Simulation summary

pristine Co(0001), C atom (bonded to H and 2 C, and to Co of the surface; C-C 1.42 to 1.44 Å, C-surface Co 2.04 Å; one of 3 alike) of intact adsorbed aniline, coverage = 1.19/nm2 by RPBE ΔSCF on r2SCAN+rVV10 geometries (remark: not checked against measurements) -> core-level C 1s binding-energy shift (relative to C bonded to H and 2 C in gaseous aniline, a mean over 3 such atoms, after adding the adsorbate-free surface's work function) -0.44 eV
the reaction Si3H8* → SiH3SiH2* + SiH3* on Si-terminated NbSi2(10-12) precovered with 5.2 I per nm², 1.53 nm² cell by r2SCAN+rVV10//rev-vdW-DF2 (remark: the same calculation in rev-vdW-DF2 missed its lab check on clean surfaces' barriers; DFT didn't follow the whole path; it binds differently on the clean surface; the clean surface's value is doubtful) -> change in apparent activation energy relative to the clean surface, both measured from the gas phase 2.00 eV
TiSi₂ (#70), sulfur displaced off-center from the titanium lattice site, cell axes in order of increasing length a, b, c by LAK + defect scattering theory (remark: not checked against measurements; only metastable, as the same atoms are lower as a pair) -> Tr(Δρ0)/(3c) (c → 0) 27.1 μΩ cm per at.%
F solute at the Σ9 (221)[11̄0] STGB in fcc Ir, dopant on Ir site, 4.51 dopant atoms/nm² by r2SCAN + Landauer transport (remark: this method missed its lab check on pure metals' clean boundaries; the solute changed the boundary's structure; may not be converged) -> additional specific resistance due to the solute 0.196 fΩ m², specific resistance 0.830 fΩ m², mean electron reflection probability 61.9 %, Landauer G/A 0.7452 ×10¹⁵ S/m²
amorphous InZnO_x (In/Zn = 2/1), In atom (bonded to 5 O; 3.99 Å from the defect) at interstitial H (charge +1; as a hydroxyl; nearest metals Zn at 2.4 Å, In at 2.5 Å, In at 2.6 Å, In at 2.7 Å and Zn at 2.8 Å) by LAK on r2SCAN geometries (remark: such values missed their lab check, which had only other elements; a learned potential made the glass; the sign means little, as η is near 1) -> ¹¹⁵In quadrupolar coupling constant C_Q 152 MHz
S-modified Cu(110) (8.4 S nm⁻² added to the bare surface), recoil ejection of S from the surface, 0.72 nm² slab at 0 K, outermost S with 4 bonds to substrate Cu, launched at 6.292 eV along the outward normal, single run by r2SCAN molecular dynamics -> net potential-energy increase ΔEp after 96.49 fs 4.75 eV, net potential-energy increase ΔEp after 133.91 fs 5.26 eV
gaseous IrO4, name: iridium tetroxide by G0W0@ωB97X-D3(BJ)//ωB97X-D3(BJ) (remark: not checked against measurements) -> EB of occupied level 13 (numbered from the HOMO, degenerate levels grouped) 31.2 eV
ZrB₂ (#191), vacancy-mediated migration of Fe, replacing zirconium, with a zirconium-site vacancy as its partner by DFT (r2SCAN) (remark: this method missed its lab check; may not be converged with the cell's size) -> activation energy of diffusion at a fixed vacancy concentration 4.69 eV
interstitial O near the Al₂O₃/GaN(0001) interface, 0.1 Å into the amorphous Al2O3 from interface 2, the N face, (000-1), of GaN against Al2O3, bonded to 3 Al at charge 0, bonded to 3 Al at charge -2 by hybrid DFT (HSE06) (remark: one site in one model; includes a wider rearrangement of the stack; the defect moves or rebonds away from this site; not converged with the cell's size; its depth differs with its charge; this method missed its lab check; includes rebonding) -> ΔQ (0/-2) 19.0 amu^½ Å
β-Ga2O3 (C2/m), Zn on Ga's site next to interstitial Li, charge +1, spin 1/2, on the Ga site with 4 O at a mean 1.84 Å, about C1 symmetry, nucleus: O with 3 Ga at 1.88 to 2.03 Å, 2.31 Å from the atom with the most spin by DD-PBE0 on HSE06 geometries -> ¹⁷O A_iso -68.6 MHz, ¹⁷O anisotropic HFCC A_aniso (A∥ = A_iso + 2A_aniso) -53.8 MHz, quadrupolar coupling constant χ of oxygen-17 -1.07 MHz, atomic spin population (Voronoi partitioning) 0.320 electrons
reaction MoCp2Cl2* → MoCpCl2* + (Cp)* on Mo(110) precovered with 5.7 CH3 per nm², 1.75 nm² of surface per periodic cell by optB88-vdW//rev-vdW-DF2 (remark: the same calculation in rev-vdW-DF2 missed its lab check on clean surfaces' barriers; an adsorbed state may be short-lived; no saddle, and the path may rise further) -> energy of the highest point on the proposed path relative to the adsorbed reactant 0.59 eV
C_O with added H near the a-SiO₂/a-InGaZnO₄ interface, in the amorphous InGaZnO₄, 1.7 Å away from interface 1 by hybrid DFT (HSE06) (remark: one site in one model; one charge is only metastable; the passivant doesn't stay bonded at the defect; a nearby site is lower; a lower state of another sort isn't counted; includes a wider rearrangement of the stack; an unsure charge correction; its depth differs with its charge; this method missed its lab check) -> Et − Ev (+7/+5), a-InGaZnO₄ 2.72 eV, Et − Ev (+7/-1), a-InGaZnO₄ 2.71 eV
baddeleyite-type HfO₂, Liᵢ-Ti_Hf, charge 0, spin 1/2, about C1 symmetry, nucleus: Ti with 7 O at 2.02 to 2.41 Å and 1 Li at 2.31 Å, part of the defect and with the most spin by r2SCAN on HSE06 geometries -> atomic spin population (Voronoi partitioning) 0.859 electrons
β-Si₃N₄(0001) with NH₂ and NH coverages of 6.0 and 6.0 nm⁻², band of the torsion of NH2 bonded to Si (mixed with the wag of NH2 bonded to Si; bend of NH bonded to two Si; one mode per cell) at the reacting site after the step N-HfCl(NH2)2* + NH3 → N-Hf(NH2)3* + HCl (earlier: HfCl4 binds at N-H and loses Cl as HCl, then NH3 replaces the grafted group's Cl with NH2, releasing HCl (twice)), cell covering 1.5 square nanometres by r2SCAN+rVV10 (remark: not checked against measurements; the product may have lower forms; less sure, as it couples to atoms that were held) -> infrared intensity I⊥ (per cell, field perpendicular to the surface plane) 0.5 km/mol
amorphous Ga-Zn oxide (Ga:Zn = 2:1), O atom (bonded to 2 Ga and 1 Zn; 3.52 Å from the defect) at interstitial H (charge +1; as a hydroxyl; nearest metals Ga at 2.3 Å, Ga at 2.4 Å, Ga at 2.6 Å, Zn at 2.6 Å and Zn at 3.0 Å) by DFT (r2SCAN) (remark: not checked against measurements; a learned potential made the glass; without the cell's charged background, about 0.2 eV higher per unit of positive charge; with the core hole its sign may differ) -> O 1s XPS binding energy shift (initial-state approximation) referenced to the mean of all O sites in the defect-free film 0.02 eV, initial-state oxygen 1s core-electron binding energy minus that of the same atom without the defect -0.24 eV
alpha-Al2O3 (R-3c), C on O's site next to interstitial H, net spin 0 μB at charge +3 and 1 μB at charge +2, in a metastable form at charge +2 by DD-r2SCAN + one-dimensional multiphonon theory with HSE06 coupling (remark: it has rearranged away from the named sites; one charge is never the lowest (negative U); the carrier changes its orbital on the way; one vibration describes it poorly; from an extrapolated curve; such values missed their lab check badly, and real capture can be far faster) -> electron-capture cross section of the +3 charge state at room temperature, direct multiphonon process 1.6e-15 cm²
Cl occupying the oxygen site in amorphous 2:3:1 In-Ga-Zn oxide, on a threefold-coordinated O site with Ga (1.85, 2.02 Å) and In (2.09 Å) neighbors in the pristine host by HSE06 (relaxed in HSE06) (remark: a learned potential made the glass; not checked against measurements; one site in one model) -> Fermi level, counted upwards from the conduction band minimum, at which the ion takes two electrons and parts into a neutral O vacancy and a distant ion (charge +1) 0.44 eV
Hf diffusion along the coincidence interface of Rh(111) with Ti-terminated TiN(111), matched at 16:13 surface cells, rotated by 13.9°, TiN strained by -0.4% and -0.4% by RPBE (remark: the same calculation in r2SCAN missed its lab check; an idealized interface; metastable, as the host can rebuild around the defect) -> segregation energy from the energetically most favorable site in bulk rhodium (negative if exothermic) 0.02 eV
bond scission in SiF₃N(CH₃)₂* to give N(CH₃)₂* and SiF₃* on NiSi(010) with a mixed Ni–Si termination (axis convention b < a < c) by harmonic transition-state theory on rev-vdW-DF2 (remark: this method missed its lab check on barriers) -> log10 k_fwd (s⁻¹) at 200 °C 10.0, log10 k_fwd (s⁻¹) at 300 °C 10.3, log10 k_fwd (s⁻¹) at 400 °C 10.6, log10 of the reverse rate coefficient in s⁻¹ per surface site at 300 °C, for unit coverages of the reacting species 3.6, log10 of the reactive sticking coefficient at 300 °C -2.9
regular Al–O bond in the interfacial region of Al₂O₃ on 4H-SiC(0001), 1.3 Å into the amorphous Al2O3 from interface 1, the Si face, (0001), of 4H-SiC against Al2O3, total charge 0, reaction: Al-O + H2O → Al-OH + H-O by DFT (r2SCAN) (remark: one path at one site in one model; an end point may not be fully relaxed; r2SCAN's zero-point terms may not suit the hybrids; not checked against measurements) -> transition-state energy relative to the isolated neutral site and gas-phase H₂O 0.82 eV
Mg3CdTe4 (P-43m), Ta on Mg's site, an ordered alloy by r2SCAN+rVV10 -> nearest-neighbour Ta–Te distance, charge state +3 2.65 angstrom, off-center distance of the Ta dopant, charge state +3 0.02 angstrom, nearest-neighbour Ta–Te distance, charge state +2 2.70 angstrom, off-center distance of the Ta dopant, charge state +2 0.01 angstrom, nearest-neighbour Ta–Te distance, charge state +1 2.76 angstrom, off-center distance of the Ta dopant, charge state +1 0.01 angstrom
CH₃OH* decomposition to CH₂OH* and H* on the (211) face of rhodium carrying 1.7 acetylacetonate groups per square nanometer, 1.78 nm² cell, acac: acetylacetonate by r2SCAN+rVV10//rev-vdW-DF2 (remark: the same calculation in rev-vdW-DF2 missed its lab check on clean surfaces' barriers; the barrier may be too high, as the path starts above the reactants' lowest state; any barrier to entering the layer is left out; the slab's lower magnetic state isn't used) -> ETS relative to the gas-phase reactant -0.46 eV
reaction Zr(CH3O)(MeCp)2(CH3)* → Zr(CH3O)(MeCp)2* + CH3* on Al-terminated D023-ZrAl3(110) by harmonic transition-state theory on RPBE//rev-vdW-DF2 (remark: the reactant is unbound in this method, so this means little) -> log10 k_fwd (s⁻¹) at 200 °C 7.1, log10 k_fwd (s⁻¹) at 300 °C 8.2, log10 k_fwd (s⁻¹) at 400 °C 8.9
Zn₂SnO₄ (P₄₁₂₂) doped to 3.1×10²¹ cm⁻³ with Ta on the Sn sublattice (25% of sites), periodically doped with neutral impurities, r2SCAN cell parameters from before doping, excluding SOC by LAK on r2SCAN geometries (remark: not checked against measurements) -> EF − EC (rigid-band approximation, undoped host at the same electron concentration) 1.902 eV, density of states at the Fermi energy for a rigid-band model of the pristine host with equal electron density 3.5e+21 per eV per cm³